DFT results

formula  symmetry  case  functional  electron affinity (EA) [eV]
CsGeBiBr6  P312  (11-20) surface, 7.3 Å film  PBEsol  3.78